We ran PBEsol on r2SCAN+rVV10 geometries on a wurtzite Al₀.₆₇Sc₀.₃₃N(0001) capacitor with short-circuited Pd(110) electrodes (8 cation planes thick, ordered alloy with zigzag chains of the rarer cation, fcc Pd strained to fit the film, abrupt single-domain model) (remark: not checked against measurements; the electrode is strained by up to 5.6%; an electrode reconstructed) and found that its out-of-plane electric field in the film (negative if it opposes the polarization) is -4.1 MV/cm.
When a shorted capacitor of polar (Pca21) Hf0.5Zr0.5O2 (001) between Ti-ended TiN(111) electrodes (8 cation planes thick, ordered alloy, rock-salt TiN strained to fit the film, single domain, polarization counted from cubic fluorite, with Si in place of all the outermost cations at its top interface, polarized away from the top interface) is calculated with LDA on r2SCAN+rVV10 geometries (remark: not checked against measurements; an interface reacted; the film became distorted at an interface), the out-of-plane electric field in the film (negative if it opposes the polarization) is -6.5 MV/cm.
We ran TASK on r2SCAN+rVV10 geometries on a shorted FeCAP made of (001)-oriented Pca21 Hf₀.₅Zr₀.₅O₂ and (0001)-oriented, zirconium-terminated ZrB₂ electrodes (8 cation planes thick, ordered alloy, AlB2-type ZrB2 strained to fit the film, abrupt single-domain model, polarization counted from cubic fluorite) (remark: not checked against measurements; the film became distorted at an interface) and found that its out-of-plane electric field in the film (negative if it opposes the polarization) is -4.6 MV/cm.
When a tetragonal P4mm PbTiO₃(001) ferroelectric capacitor with Rh(001) electrodes under short-circuit boundary conditions (16 cation planes thick, ending in TiO2 below and PbO above, fcc Rh strained to fit the film, abrupt single-domain model, polarized toward the top interface) is calculated with r2SCAN+rVV10 (remark: not checked against measurements), the out-of-plane electric field in the film (negative if it opposes the polarization) is 0.0 MV/cm.
We ran r2SCAN+rVV10 on a shorted capacitor of wurtzite Al0.67Sc0.33N (0001) on Pt(111) and under Ti(0001) (8 cation planes thick, ordered alloy with zigzag chains of the rarer cation, fcc Pt and hcp Ti strained to fit the film, single domain, polarized away from the top interface) (remark: not checked against measurements; an electrode reconstructed; an interface reacted) and found that its out-of-plane electric field in the film (negative if it opposes the polarization) is 6.8 MV/cm.
We ran PBEsol on r2SCAN+rVV10 geometries on a shorted capacitor of wurtzite Al0.67Sc0.33N (0001) between Ti-ended TiN(111) electrodes (8 cation planes thick, ordered alloy with zigzag chains of the rarer cation, rock-salt TiN strained to fit the film, abrupt single-domain model, with Pt in place of the metal of the electrode's first plane at its top interface, polarized away from the top interface) (remark: not checked against measurements; the electrode is strained by up to 5.6%; an electrode reconstructed) and found that its out-of-plane electric field in the film (negative if it opposes the polarization) is 0.0 MV/cm.
We ran LDA on r2SCAN+rVV10 geometries on a shorted capacitor of wurtzite Al0.67Sc0.33N (0001) between Mo(110) electrodes (8 cation planes thick, ordered alloy with zigzag chains of the rarer cation, bcc Mo strained to fit the film, single domain, with Si in place of all the outermost cations at its top interface, polarized away from the top interface) (remark: not checked against measurements; an interface reacted) and found that its out-of-plane electric field in the film (negative if it opposes the polarization) is 3.0 MV/cm.
We ran r2SCAN+rVV10 on a tetragonal P4mm PbZr₀.₅Ti₀.₅O₃(001) ferroelectric capacitor with V(001) electrodes under short-circuit boundary conditions (17 cation planes thick, ending in PbO, ordered alloy, bcc V strained to fit the film, single domain) (remark: not checked against measurements; the electrode is strained by up to 5.3%; an interface reacted) and found that its out-of-plane electric field in the film (negative if it opposes the polarization) is -1.1 MV/cm.
When a polar Pca2_1 ZrO₂(001) slab between the (110) faces of two molybdenum electrodes shorted together (8 cation planes thick, bcc Mo strained to fit the film, abrupt single-domain model, polarization counted from cubic fluorite, with 1/2 O added and 1/2 H added for each outermost cation at its top interface, polarized away from the top interface) is calculated with PBEsol on r2SCAN+rVV10 geometries (remark: not checked against measurements), the out-of-plane electric field in the film (negative if it opposes the polarization) is 0.8 MV/cm.
We ran TASK on r2SCAN+rVV10 geometries on a shorted capacitor of polar (Pca21) Hf0.5Zr0.5O2 (111) between Rh(111) electrodes (6 cation planes thick, ordered alloy, fcc Rh strained to fit the film, abrupt single-domain model, polarization counted from cubic fluorite, with 1/2 O removed for each outermost cation at its top interface, polarized toward the top interface) (remark: not checked against measurements) and found that its out-of-plane electric field in the film (negative if it opposes the polarization) is -1.0 MV/cm.
When a wurtzite Zn₀.₆₇Mg₀.₃₃O(0001) film sandwiched between Al-terminated IrAl(001) electrodes under short-circuit conditions (8 cation planes thick, ordered alloy with zigzag chains of the rarer cation, CsCl-type IrAl strained to fit the film, single domain) is calculated with r2SCAN+rVV10 (remark: not checked against measurements; the electrode is strained by up to 6.2%; an interface reacted; a band edge is near the Fermi level in r2SCAN+rVV10, so carriers may spill into the film), the out-of-plane electric field in the film (negative if it opposes the polarization) is 3.7 MV/cm.
We ran RPBE on r2SCAN+rVV10 geometries on a shorted capacitor of polar (Pca21) HfO2 (001) between Ti-ended TiN(111) electrodes (8 cation planes thick, rock-salt TiN strained to fit the film, abrupt single-domain model, polarization counted from cubic fluorite, with 1 O removed for each outermost cation at its top interface, polarized away from the top interface) (remark: not checked against measurements) and found that its out-of-plane electric field in the film (negative if it opposes the polarization) is -0.1 MV/cm.
We ran r2SCAN+rVV10 on a shorted capacitor of polar (Pca21) ZrO2 (001) between W(110) electrodes (8 cation planes thick, bcc W strained to fit the film, abrupt single-domain model, polarization counted from cubic fluorite, with 1/2 O added for each outermost cation at its top interface, polarized away from the top interface) (remark: not checked against measurements) and found that its out-of-plane electric field in the film (negative if it opposes the polarization) is 2.3 MV/cm.
When a shorted capacitor of polar (Pca21) Hf0.5Zr0.5O2 (111) between Ru(0001) electrodes (6 cation planes thick, ordered alloy, hcp Ru strained to fit the film, abrupt single-domain model, polarization counted from cubic fluorite, with Sn in place of all the outermost cations at its top interface, polarized toward the top interface) is calculated with r2SCAN+rVV10 (remark: not checked against measurements), the out-of-plane electric field in the film (negative if it opposes the polarization) is 2.0 MV/cm.
We ran TASK on r2SCAN+rVV10 geometries on a tetragonal P4mm BaTiO₃(001) ferroelectric capacitor with Pt(001) electrodes under short-circuit boundary conditions (17 cation planes thick, ending in TiO2, fcc Pt strained to fit the film, abrupt single-domain model, with Hf in place of all the outermost cations at its top interface, polarized toward the top interface, reached by spontaneous reversal from the opposite polarity) (remark: not checked against measurements) and found that its out-of-plane electric field in the film (negative if it opposes the polarization) is 0.7 MV/cm.
When a wurtzite-phase ZnO(0001) film with top and bottom WSi₂(110) electrodes shorted together (8 cation planes thick, tetragonal WSi2 strained to fit the film, abrupt single-domain model) is calculated with LDA on r2SCAN+rVV10 geometries (remark: not checked against measurements; the electrode is strained by up to 5.8%; carriers spilled into the film in r2SCAN+rVV10, so barriers and fields reflect a pinned band edge, not the interface), the out-of-plane electric field in the film (negative if it opposes the polarization) is 5.0 MV/cm.
We ran TASK on r2SCAN+rVV10 geometries on a shorted capacitor of polar (Pca21) Hf0.5Zr0.5O2 (001) between W(111) electrodes (8 cation planes thick, ordered alloy, bcc W strained to fit the film, abrupt single-domain model, polarization counted from cubic fluorite) (remark: not checked against measurements; the electrode is strained by up to 6.7%) and found that its out-of-plane electric field in the film (negative if it opposes the polarization) is 5.8 MV/cm.
When wurtzite Zn₀.₆₇Mg₀.₃₃O(0001) sandwiched between short-circuited Zr-terminated ZrB₂(0001) electrodes (8 cation planes thick, ordered alloy with zigzag chains of the rarer cation, AlB2-type ZrB2 strained to fit the film, single domain) is calculated with PBEsol on r2SCAN+rVV10 geometries (remark: not checked against measurements; an interface reacted; sensitive to the k-mesh; carriers spilled into the film in r2SCAN+rVV10, so barriers and fields reflect a pinned band edge, not the interface), the out-of-plane electric field in the film (negative if it opposes the polarization) is 4.0 MV/cm.
When a polar o-phase (Pca21) Hf₀.₅Zr₀.₅O₂ (111) layer between two grounded Pt (111) contacts (6 cation planes thick, ordered alloy, fcc Pt strained to fit the film, abrupt single-domain model, polarization counted from cubic fluorite, with Al in place of all the outermost cations and 1/2 O removed for each outermost cation at its top interface, polarized toward the top interface) is calculated with LDA on r2SCAN+rVV10 geometries (remark: not checked against measurements; an electrode reconstructed), the out-of-plane electric field in the film (negative if it opposes the polarization) is 2.8 MV/cm.
We ran TASK on r2SCAN+rVV10 geometries on a shorted FeCAP made of (001)-oriented Pca21 ZrO₂ and (0001)-oriented, nitrogen-terminated MoN electrodes (8 cation planes thick, NiAs-type MoN strained to fit the film, abrupt single-domain model, polarization counted from cubic fluorite) (remark: not checked against measurements; the electrode is strained by up to 7.6%; an electrode reconstructed) and found that its out-of-plane electric field in the film (negative if it opposes the polarization) is 11.2 MV/cm.